Computed values

Task: estimate the r2SCAN meta-GGA result for monoclinic Na1 O5 P1 Zr1 [C2/c].
Answer: conduction-band density-of-states effective mass 2.2 m_e, CB effective density of states at 300 K 8.2e+19 cm^-3, CB1–CB2 separation 0.16 eV, hole effective mass 0.91 m_e, density-of-states mass md* for holes 9.3 m_e and effective valence band density of states (300 K) 7.1e+20 cm^-3

Task: estimate the r2SCAN+rVV10 result for monoclinic C10H18N8S2 [C2/c].
Answer: conduction-band density-of-states effective mass 2.5 m_e, CB effective density of states at 300 K 1e+20 cm^-3, CB1–CB2 separation 0.13 eV, hole effective mass 10 m_e, density-of-states mass md* for holes 10 m_e and effective valence band density of states (300 K) 7.9e+20 cm^-3

Task: estimate the r2SCAN meta-GGA result for orthorhombic K2 Mg1 P2 Zn1 [Ibam].
Answer: conduction-band density-of-states effective mass 0.50 m_e, CB effective density of states at 300 K 9e+18 cm^-3, CB1–CB2 separation 0.30 eV, hole effective mass 0.73 m_e, density-of-states mass md* for holes 2.6 m_e and effective valence band density of states (300 K) 1.1e+20 cm^-3

Task: estimate the r2SCAN+rVV10 result for Rb2PmPuTe4 [P2/m].
Answer: conduction-band density-of-states effective mass 9.9 m_e, CB effective density of states at 300 K 7.8e+20 cm^-3, gap to the next-higher conduction band in the same spin channel 0.02 eV, hole effective mass 0.64 m_e, density-of-states mass md* for holes 0.80 m_e and effective valence band density of states (300 K) 1.8e+19 cm^-3

Q: What does r2SCAN+U give for orthorhombic Ba1 Ni1 O2 [Cmcm]?
A: The conduction-band density-of-states effective mass is 1.8 m_e, the CB effective density of states at 300 K is 5.9e+19 cm^-3, the CB1–CB2 separation is 0.04 eV, the hole effective mass is 1.7 m_e, the density-of-states mass md* for holes is 3.2 m_e and the effective valence band density of states (300 K) is 1.4e+20 cm^-3.

Q: What does r2SCAN+rVV10 give for orthorhombic Ba1 Te4 Tm2 [Pnma]?
A: The conduction-band density-of-states effective mass is 0.48 m_e, the CB effective density of states at 300 K is 8.5e+18 cm^-3, the CB1–CB2 separation is 0.26 eV, the hole effective mass is 0.50 m_e, the density-of-states mass md* for holes is 0.77 m_e and the effective valence band density of states (300 K) is 1.7e+19 cm^-3.

Task: estimate the r2SCAN+rVV10 result for monoclinic C8H8S4 [P21/c].
Answer: conduction-band density-of-states effective mass 2.6 m_e, CB effective density of states at 300 K 1e+20 cm^-3, CB1–CB2 separation 0.08 eV, hole effective mass 11 m_e, density-of-states mass md* for holes 7.9 m_e and effective valence band density of states (300 K) 5.6e+20 cm^-3

Task: estimate the r2SCAN meta-GGA result for trigonal K1 Na1 P2 Zn2 [P-3m1].
Answer: conduction-band density-of-states effective mass 0.46 m_e, CB effective density of states at 300 K 7.7e+18 cm^-3, CB1–CB2 separation 0.64 eV, hole effective mass 0.45 m_e, density-of-states mass md* for holes 1.2 m_e and effective valence band density of states (300 K) 3.4e+19 cm^-3

Q: What does r2SCAN meta-GGA give for triclinic Ca1 S3 Ti1 [P1]?
A: The conduction-band density-of-states effective mass is 2.4 m_e, the CB effective density of states at 300 K is 9.5e+19 cm^-3, the CB1–CB2 separation is 0.68 eV, the hole effective mass is 1.9 m_e, the density-of-states mass md* for holes is 2.9 m_e and the effective valence band density of states (300 K) is 1.2e+20 cm^-3.

Task: estimate the r2SCAN+rVV10 result for CeY2S5 [Cmcm].
Answer: conduction-band density-of-states effective mass 25 m_e, CB effective density of states at 300 K 3.1e+21 cm^-3, CB1–CB2 separation 0.00 eV, hole effective mass 1.1 m_e, density-of-states mass md* for holes 2.5 m_e and effective valence band density of states (300 K) 1e+20 cm^-3

Q: What does r2SCAN meta-GGA give for monoclinic O2 Sn1 Zn1 [C2/m]?
A: The conduction-band density-of-states effective mass is 0.90 m_e, the CB effective density of states at 300 K is 2.1e+19 cm^-3, the CB1–CB2 separation is 0.50 eV, the hole effective mass is 3.0 m_e, the density-of-states mass md* for holes is 7.7 m_e and the effective valence band density of states (300 K) is 5.3e+20 cm^-3.

Task: estimate the r2SCAN meta-GGA result for Er2Mo3O10(SeO3)2·H2O [P21/m].
Answer: conduction-band density-of-states effective mass 6.6 m_e, CB effective density of states at 300 K 4.2e+20 cm^-3, CB1–CB2 separation 0.00 eV, hole effective mass 4.7 m_e, density-of-states mass md* for holes 4.1 m_e and effective valence band density of states (300 K) 2.1e+20 cm^-3

Task: estimate the r2SCAN+rVV10 result for monoclinic Cu1 La1 Mg1 Te3 [P21/m].
Answer: conduction-band density-of-states effective mass 0.50 m_e, CB effective density of states at 300 K 8.8e+18 cm^-3, CB1–CB2 separation 0.37 eV, hole effective mass 0.68 m_e, density-of-states mass md* for holes 1.2 m_e and effective valence band density of states (300 K) 3.1e+19 cm^-3

Q: What does r2SCAN+U give for hexagonal CsMnF3?
A: The conduction-band density-of-states effective mass is 0.47 m_e, the CB effective density of states at 300 K is 8e+18 cm^-3, the gap to the next-higher conduction band in the same spin channel is 0.57 eV, the density-of-states mass md* for holes is 37 m_e, the effective valence band density of states (300 K) is 5.6e+21 cm^-3 and the energy offset ΔE to the next same-spin valence band is 0.00 eV.

Task: estimate the r2SCAN meta-GGA result for monoclinic Ca2 Li3 Pa1 S6 [C2/m].
Answer: conduction-band density-of-states effective mass 16 m_e, CB effective density of states at 300 K 1.7e+21 cm^-3, CB1–CB2 separation 0.12 eV, hole effective mass 1.9 m_e, density-of-states mass md* for holes 6.6 m_e and effective valence band density of states (300 K) 4.3e+20 cm^-3

Q: What does r2SCAN meta-GGA give for TlYBeF6 [P21/m]?
A: The conduction-band density-of-states effective mass is 1.6 m_e, the CB effective density of states at 300 K is 5.1e+19 cm^-3, the CB1–CB2 separation is 0.00 eV, the hole effective mass is 3.2 m_e, the density-of-states mass md* for holes is 7.9 m_e and the effective valence band density of states (300 K) is 5.5e+20 cm^-3.